First-principles data

With optB88-vdW, we obtain for LaGaSe$_{2}$ (Pmn2$_{1}$) (remark: doubtful) an electron effective mass m* of 0.59 m_e. With r²SCAN, we obtain for NbWRuC$_{3}$ (Amm2) a λ of 0.484 and an electron mean free path (EMFP) at 300 K of 4.694 nm. Calculations on CsRbCd$_{2}$P$_{2}$ (P$\bar{3}$m1) with WC yield a calculated minimum direct band gap of 0.187 eV. Calculations on FePd$_{2}$Cu (P4/mmm) with GGA-PBEsol yield an enthalpy of formation of -0.08 eV per atom. Calculations on GaSiO$_{3}$ (P$\bar{3}$1m) (+0.75% shear strain between [0001] and [11-20]) with r²SCAN+D4 yield a strain energy E$_{s}$ of 0.086 meV atom⁻¹ and a shear component of the stress tensor of 0.324 GPa. Calculations on Cu$_{2}$ZnSiS$_{4}$ (Pmn2$_{1}$) (+1.5% uniaxial strain along [001]) with GW (G0W0@r²SCAN) yield a calculated bandgap energy of 2.24 eV. Measurements on unstrained Cu2ZnSiS4 (orthorhombic, wurtzite-derived, Pmn21) find a band gap of 2.94 eV. With WC, we obtain for Nb$_{3}$VGa$_{2}$C$_{2}$ (P3m1) (remark: doubtful: it includes the strain energy of another functional's geometry) an enthalpy of formation of -0.59 eV per atom. With MACE-MPA-0 (machine-learned potential), we obtain for AlGeTe$_{2}$ (R$\bar{3}$m) a frequency of the lowest Γ-point optical mode (negative values denote imaginary frequencies) of 25.89 cm⁻¹.